DFT results

| compound | system | functional | shortest bismuth–fluorine bond length [Å] | greatest distance from Bi to a bonded F atom [Å] | length of the Bi–O(aqua) bond [Å] |
|---|---|---|---|---|---|
| aqueous-phase [BiF3(H2O)2] | singlet complex with a distorted square-pyramidal structure | B3LYP-D4/C-PCM with no outer waters | 2.105 | 2.145 | 2.628 |